ZrSe₂ (zirconium selenide) (Pca2₁)
functional: r2SCAN
theoretical bandgap: 0.93 eV
measured: ZrSe2 (P-3m1): band gap 1.2 eV

MoRhCo₂ intermetallic (P3m1), (112̄0) face, 5.3 Å thick
functional: PBEsol
surface energy γ: 2.73 J/m^2

Ca₆ZnGa intermetallic (I4/mmm), (100) face, 10.5 Å thick
functional: HSE06
remark: doubtful
electronic DOS in a window of about ±0.2 eV centered on the Fermi energy: 0.609 states/eV per atom

Sr5Al5Sn (P-6m2), neutral B interstitial, 44-atom cell
functional: r2SCAN
electronic DOS in a window of about ±0.4 eV centered on the Fermi energy: 0.325 states/eV per atom